DFT results

LiLu2NbO6 [P21/c], +0.8% biaxial strain in the (010) plane by r2SCAN+SOC => calculated band-gap energy 3.92 eV